At the GGA-PBE level, As₂CdO₆ in P3̄1m shows a formation energy of -1.22 eV per atom. At the r²SCAN+U level, FeLaLiO₆Sr in Cm shows a volume of 11.3 Å³ per atom. According to r2SCAN meta-GGA, CaIr₄La in F4̄3m (spin-unpolarized) has a formation energy of -0.66 eV per atom. At the r2SCAN meta-GGA level, LaNiP in P6̄m2 shows a volume of 19.2 Å³ per atom. According to r2SCAN meta-GGA, F₁₃KSb₄ in I4̄ has a formation energy of -2.59 eV per atom. At the r2SCAN meta-GGA level, Lu3HgC in Pm-3m shows a volume of 21.2 Å³ per atom. At the r2SCAN meta-GGA level, LiO₅SbSi in Cc shows a magnetic moment of 0.00 μB per atom. At the HSE06 with spin-orbit coupling level, CaP₂Zn₂ in P3̄m1 shows a calculated band gap of 1.50 eV.